Task: estimate the MACE-MPA-0 (machine-learned potential) result for rutile GeO2 [P42/mnm].
Answer: relative energy vs. the Pa3̄ polymorph -220.5 meV/atom